Task: estimate the HSE06 result for BaO₉Sr₂Tc₃ (P6₃/mmc, no. 194).
Answer: net magnetic moment μ 0.00 μB/atom

Q: What does r2SCAN+DMFT at 600 K with a fixed double counting give for Mo2CrB2 (P4/mbm) (double counting: fixed, bands: r2scan, kelvin: 600)?
A: The relative DMFT spectral weight of the magnetic ions at the poorer gap edge (taken as 0 for no gap or a gap set by a wide band) is 0.00 %.

Task: estimate the HSE06 result for MgAs2O6 (P-31m).
Answer: computed energy gap 5.34 eV

Task: estimate the r2SCAN+U result for Ca3TiO4 (R-3m).
Answer: bulk modulus K 127 GPa

Task: estimate the HSE06 under pressure (with r2SCAN+rVV10's cells and pressures) result for Br₆Cs₂ErIn (P2₁/c, no. 14) (remark: 4f levels left out).
Answer: change in the lowest direct HSE06 energy gap per unit volumetric strain 3.83 eV

Q: What does r2SCAN+U give for O₆RuTi₂ (Pmn2₁, no. 31)?
A: The cell volume per atom is 10.5 Å^3/atom.

Q: What does r2SCAN+U+rVV10 give for Cl₄Fe₂O (P2₁/m, no. 11)?
A: The maximum local magnetic moment is 3.89 μ_B, the saturation magnetization is 0.00 T and the min(E_non-FM) − EFM is -35 meV per magnetic atom.

Q: What does r2SCAN+rVV10 give for AlHTe (P63/mmc)?
A: The cell volume per atom is 20.6 Å^3/atom.